First-principles data

Task: estimate the PBEsol result for In2BSb3 [I-4m2].
Answer: lowest ω_opt(Γ) (< 0 if imaginary) 30.37 1/cm